Calculated properties

CdZnSiTe4 (Ama2) / PBEsol / harmonic average of the effective mass of holes over crystal directions 0.271 m_0 / ΔE relative to the I4̄ configuration 8.051 meV per atom
Cd2NiH4 (Cmmm) / PET-OMat-S (machine-learned potential) / softest optical mode frequency at q = 0 (negative if unstable) -507.6 cm^-1
ZrTaSiGe (Pmmm), at 8 GPa / PBE / calculated energy gap 0.00 eV
Ga2Al2SbPAs2 (Ama2) / TPSS / calculated energy gap 0.83 eV
HfGe (P-3m1) / PET-MAD-S 1.6 (machine-learned potential) / softest optical mode frequency at q = 0 (negative if unstable) 75.02 cm^-1
Al₂Ga₂AsSb₃ (R3m) / mBJ / calculated energy gap 0.96 eV
HfNF (F4̄3m) / r2SCAN (remark: doubtful) / harmonic average of the effective mass of holes over crystal directions 1.293 m_0
Hf₂SSe₂Te, 2D slab / PBEsol / calculated energy gap 0.00 eV